{"formula": "F6 Ru1 V1", "sg": "R-3, no. 148", "xc": "AM05", "net spin moment [μ_B/atom]": 0.12}
{"formula": "Mg4 S1 Se1 Te2", "sg": "P3m1, no. 156", "xc": "MACE-MPA-0 (machine-learned potential)", "enthalpy of formation [eV/atom]": -1.08}